DFT results

[r2SCAN] monoclinic Na2KPO3S (Cm, monoclinic): nearest neighbours (P–O) = 1.53 Å, nearest neighbours (P–S) = 2.10 Å, nearest neighbours (Na–O) = 2.29 Å, nearest neighbours (K–O) = 2.74 Å
[r2SCAN] orthorhombic tantalum iron silicide TaFeSi2 (Immm, orthorhombic): nearest neighbours (Fe–Si) = 2.29 Å, nearest neighbours (Si–Si) = 2.32 Å, nearest neighbours (Ta–Si) = 2.59 Å
[r2SCAN] rhombohedral Tl6PoO12 (R-3, rhombohedral): nearest neighbours (Po–O) = 2.05 Å, nearest neighbours (Tl–O) = 2.15 Å
[r2SCAN] tetragonal platinum silicide Pt3Si (P4/mbm, tetragonal): nearest neighbours (Pt–Si) = 2.42 Å
[r2SCAN] orthorhombic Ti-Co-Al compound TiCoAl2 (Cmcm, orthorhombic): nearest neighbours (Ti–Co) = 2.35 Å, nearest neighbours (Co–Al) = 2.37 Å
[r2SCAN] MgPt9Zn2 (P4/mmm): nearest neighbours (Pt–Zn) = 2.74 Å, nearest neighbours (Pt–Pt) = 2.75 Å, nearest neighbours (Mg–Pt) = 2.76 Å
[r2SCAN] K2TlYO4 (P2/m): nearest neighbours (Y–O) = 2.29 Å, nearest neighbours (Tl–O) = 2.32 Å, nearest neighbours (K–O) = 2.72 Å
[r²SCAN+rVV10] trigonal Ta3TeCl7 (P-3m1, trigonal): nearest neighbours (Ta–Cl) = 2.42 Å, nearest neighbours (Ta–Te) = 2.71 Å
[r²SCAN+rVV10] rhombohedral Ba4As2I (R-3m, rhombohedral): nearest neighbours (Ba–As) = 3.24 Å, nearest neighbours (Ba–I) = 3.68 Å
[r2SCAN] orthorhombic palladium tin selenide PdSnSe (Pca2_1, orthorhombic): nearest neighbours (Pd–Se) = 2.60 Å, nearest neighbours (Pd–Sn) = 2.65 Å
[r2SCAN] Ce2PH2Cl (P-3m1): nearest neighbours (Ce–H) = 2.34 Å, nearest neighbours (Ce–P) = 2.94 Å, nearest neighbours (H–Cl) = 2.99 Å
[r2SCAN] Nb3Pd2 (I4/mmm): nearest neighbours (Nb–Nb) = 2.79 Å, nearest neighbours (Pd–Pd) = 2.79 Å
[r2SCAN] Pd5Pt5Cu2 (C2/m): nearest neighbours (Pd–Pt) = 2.69 Å, nearest neighbours (Pt–Pt) = 2.69 Å, nearest neighbours (Pd–Cu) = 2.70 Å, nearest neighbours (Pt–Cu) = 2.70 Å
[r2SCAN] FrAm2F8 (C2/m): nearest neighbours (Am–F) = 2.25 Å, nearest neighbours (Fr–F) = 3.04 Å
[r2SCAN] monoclinic SnAg2TeO6 (C2/m, monoclinic): nearest neighbours (Te–O) = 1.94 Å, nearest neighbours (Sn–O) = 2.07 Å, nearest neighbours (Ag–O) = 2.28 Å
[r2SCAN] CsLi6TaO6 (R-3m): nearest neighbours (Li–O) = 1.96 Å, nearest neighbours (Ta–O) = 2.02 Å, nearest neighbours (Cs–Li) = 3.00 Å
[r²SCAN+rVV10] orthorhombic PbCs2Br3F (Immm, orthorhombic): nearest neighbours (Pb–F) = 2.37 Å, nearest neighbours (Pb–Br) = 2.95 Å, nearest neighbours (Cs–Br) = 3.56 Å
[r²SCAN+U] tetragonal lithium iron fluoride Li2FeF6 (P4_2/mnm, tetragonal): nearest neighbours (Fe–F) = 1.80 Å, nearest neighbours (Li–F) = 1.90 Å
[r²SCAN+rVV10] triclinic C7H7NO5U (P-1, triclinic): nearest neighbours (H–O) = 0.97 Å, nearest neighbours (H–C) = 1.08 Å, nearest neighbours (C–O) = 1.25 Å, nearest neighbours (N–C) = 1.34 Å, nearest neighbours (U–O) = 1.78 Å
[r2SCAN] monoclinic Yb4AmO10B3 (Cm, monoclinic): nearest neighbours (B–O) = 1.37 Å, nearest neighbours (Yb–O) = 2.23 Å, nearest neighbours (Am–O) = 2.35 Å
[r2SCAN] orthorhombic calcium nickel germanide CaNiGe2 (Immm, orthorhombic): nearest neighbours (Ni–Ge) = 2.38 Å, nearest neighbours (Ca–Ge) = 2.92 Å
[r2SCAN] Mn2Pt5Cu (I4/mmm): nearest neighbours (Mn–Pt) = 2.73 Å, nearest neighbours (Pt–Cu) = 2.73 Å, nearest neighbours (Pt–Pt) = 2.73 Å
[r2SCAN] cubic Sc-Ni-In compound Sc4NiIn12 (Im-3m, cubic): nearest neighbours (Ni–In) = 2.50 Å, nearest neighbours (In–In) = 3.06 Å, nearest neighbours (Sc–In) = 3.22 Å
[r2SCAN] tetragonal Cu4BaSbAs2 (P4/mmm, tetragonal): nearest neighbours (Cu–As) = 2.40 Å, nearest neighbours (Cu–Sb) = 2.65 Å, nearest neighbours (Ba–As) = 3.44 Å
[r2SCAN] cubic Ru-Al compound RuAl12 (Im-3, cubic): nearest neighbours (Ru–Al) = 2.69 Å
[r2SCAN] SrLa5Ag6 (Cmmm): nearest neighbours (La–Ag) = 3.25 Å, nearest neighbours (Sr–Ag) = 3.36 Å
[r2SCAN] tetragonal Cr-Ni-Cu compound CrNi12Cu3 (P4/mmm, tetragonal): nearest neighbours (Ni–Cu) = 2.47 Å, nearest neighbours (Ni–Ni) = 2.47 Å, nearest neighbours (Cr–Ni) = 2.48 Å
[r²SCAN+rVV10] monoclinic calcium aluminum antimonide Ca3Al2Sb4 (C2/c, monoclinic): nearest neighbours (Al–Sb) = 2.64 Å, nearest neighbours (Ca–Sb) = 3.08 Å
[r2SCAN] hexagonal strontium lanthanum platinum boride SrLaPt8B2 (P6/mmm, hexagonal): nearest neighbours (Pt–B) = 2.19 Å, nearest neighbours (Pt–Pt) = 2.76 Å, nearest neighbours (Sr–Pt) = 3.14 Å, nearest neighbours (La–Pt) = 3.18 Å
[r2SCAN] rhombohedral In-Ga-Sn compound In12Ga7Sn (R-3, rhombohedral): nearest neighbours (In–Ga) = 2.90 Å, nearest neighbours (Ga–Sn) = 2.92 Å
[r2SCAN] tetragonal europium nickel antimonide EuNi2Sb2 (I4/mmm, tetragonal): nearest neighbours (Ni–Sb) = 2.50 Å, nearest neighbours (Eu–Sb) = 3.43 Å
[r2SCAN] hexagonal Y-Mg-Ag-Ga compound Y3Mg3Ag2Ga (P-62m, hexagonal): nearest neighbours (Mg–Ga) = 2.78 Å, nearest neighbours (Mg–Ag) = 2.95 Å, nearest neighbours (Y–Ag) = 3.11 Å